1. pyrite-type PbO2 (space group Pa-3), (110) surface, 3.8 Å film: HSE06 computed lowest direct bandgap 1.940 eV
2. Hf<sub>2</sub>ZrS<sub>3</sub>Se<sub>3</sub> (space group P31m, trigonal), two-dimensional (2D) nanosheet, 1L: rev-vdW-DF2 effective mass of electrons 0.40 m0
3. Sc<sub>6</sub>TeSe (space group Amm2, orthorhombic): AM05 (remark: doubtful: it includes the strain energy of another functional's geometry) enthalpy of formation -0.7 eV/atom
4. Nb<sub>2</sub>Pt<sub>2</sub>S<sub>7</sub>Br (space group Cm, monoclinic), dopants far apart: HISS (remark: doubtful: it includes the strain energy of another functional's geometry) E(pair) − E(isolated defects) 1.472 eV
5. Ga<sub>2</sub>AlAs<sub>3</sub> (gallium aluminum arsenide) (space group I-4m2, tetragonal), Ge dopant on an As site (GeAs) (next to 2 Al and 2 Ga), 6.67% Ge-doped, under -1.2% (001) epitaxial strain: LDA computed widest DOS gap near the Fermi level E<sub>F</sub> 0.767 eV, computed energy gap between occupied and unoccupied states 0.000 eV
6. Zn<sub>2</sub>Ge<sub>2</sub>SbP<sub>3</sub> (space group C2, monoclinic): HSE06 harmonic mean of the directional hole effective masses 0.219 m0, mixing energy relative to ZnGeP<sub>2</sub> and ZnGeSb<sub>2</sub> in the I-42d structure 40.87 meV atom⁻¹
7. Mg-Ti-Pd-In compound MgTiPdIn (space group P4mm, tetragonal): GGA-PBEsol average DOS within approximately ±0.4 eV of the Fermi level 0.792 states/eV per atom
8. SrPd<sub>4</sub>Si<sub>2</sub> (strontium palladium silicide) (space group P4<sub>2</sub>/mnm, tetragonal), (001) facet, thickness t = 5.6 Å: r2SCAN+SOC (remark: doubtful: it includes the strain energy of another functional's geometry) surface energy 1.3 J/m2
9. La-Au compound La<sub>2</sub>Au (space group Pnma, orthorhombic): GGA-PBEsol enthalpy of formation -0.5 eV/atom
10. BeZnS2, (010) film, about 12 Å thick ({10-10} on the underlying hexagonal axes): HSEsol computed lowest direct bandgap 4.297 eV
11. tetragonal WO<sub>3</sub> (space group P4/ncc, tetragonal), Hf dopant on a W site (HfW), 1/8 substitution: HSE06 (remark: doubtful: the moment doesn't fit the electron count, so bands are partly filled on this k-mesh) computed widest DOS gap near the Fermi level E<sub>F</sub> 1.105 eV, computed energy gap between occupied and unoccupied states 0.000 eV, total spin magnetic moment of the cell 0.999 μ_B, largest local spin magnetic moment μ<sub>spin</sub> 0.147 μ_B [measured: undoped WO3 (phase not stated): band gap 2.8 eV (orthorhombic)]
12. Fe-Co compound FeCo<sub>4</sub> (space group P-3m1, trigonal): BEEF-vdW (remark: doubtful: it includes the strain energy of another functional's geometry) enthalpy of formation 0.1 eV/atom
13. Mn-Al-Zn compound Mn<sub>4</sub>Al<sub>3</sub>Zn (space group I4/mmm, tetragonal): HSE06 net magnetic moment μ 1.9 μ_B/atom
14. Sr<sub>2</sub>Bi<sub>2</sub>O<sub>5</sub> (strontium bismuth oxide) (space group P2<sub>1</sub>/c, monoclinic), neutral Bi on the Sr site (BiSr), 36-atom supercell, referenced to the pure elements: SevenNet-0+D3(BJ) (machine-learned potential) E<sub>form</sub> 4.0 eV
15. Ti-Nb compound Ti<sub>5</sub>Nb (space group P2/m, monoclinic): vdW-DF2 average DOS within approximately ±0.4 eV of the Fermi level 1.698 states/eV per atom
16. VTlF2 (space group R-3m), (11-20) surface, 9.8 Å film: HSEsol largest local spin magnetic moment μ<sub>spin</sub> 2.438 μ_B